Task: estimate the r2SCAN+rVV10 result for tetragonal Ni<sub>3</sub>GaP<sub>3</sub> [I4/mmm].
Answer: magnetic moment 0.00 μB per atom

Q: What does r2SCAN+rVV10 give for SrAg2F4 [I4/mcm]?
A: The cell volume per atom is 15.9 Å3/atom.

Task: estimate the r2SCAN+rVV10 result for trigonal Co<sub>5</sub>SiP<sub>2</sub> [P3].
Answer: D<sub>calc</sub> 7.32 g/cm^3, formation energy ΔE<sub>cp</sub> relative to the most competing phases 65 meV atom⁻¹, cohesion energy 5.02 eV atom⁻¹ and DOS at the Fermi level 0.38 per eV per atom

Q: What does r2SCAN meta-GGA give for the (0 0 1) surface of tetragonal MgZrN<sub>2</sub> [I4<sub>1</sub>/amd]?
A: The E<sub>surf</sub> is 1.30 J m⁻².

Task: estimate the r2SCAN+rVV10 result for orthorhombic Rb<sub>2</sub>SnO<sub>2</sub>S [Cmcm].
Answer: magnetic moment 0.00 μB per atom

Task: estimate the r2SCAN meta-GGA result for CaHf5Pd [Pmma].
Answer: ΔE<sub>f</sub> -0.17 eV atom⁻¹

Task: estimate the G0W0 with spin-orbit coupling result for Ba2GeTe2Se2 [Pnma].
Answer: calculated E<sub>gap</sub> 2.20 eV

Q: What does PBEsol+DMFT at 600 K with a fixed double counting, paramagnetic give for cubic FeO<sub>3</sub> [Pm-3m] (double counting: fixed, bands: pbesol, kelvin: 600)?
A: The PM-state E<sub>gap</sub> (DMFT) is 0.0 eV, the maximum persistent local moment μ<sub>loc</sub> (one Cartesian component, paramagnetic DMFT) is 1.69 μB and the maximum root-mean-square z component of the instantaneous local moment in DMFT is 2.33 μB.

Q: What does r2SCAN+U give for CuMoO4 [C2/c]?
A: The D<sub>calc</sub> is 4.55 g/cm^3 and the formation energy ΔE<sub>cp</sub> relative to the most competing phases is 16 meV atom⁻¹.

Task: estimate the r2SCAN meta-GGA result for triclinic ZnBeAlSi<sub>2</sub>BN<sub>6</sub> [P1].
Answer: ΔE<sub>f</sub> -1.19 eV atom⁻¹

Task: estimate the r2SCAN+U result for CrTcOF5 [Pc].
Answer: D<sub>calc</sub> 4.39 g/cm^3

Task: estimate the r2SCAN+rVV10 result for orthorhombic CuNi<sub>4</sub>Se<sub>5</sub> [Pnma].
Answer: magnetic moment 0.00 μB per atom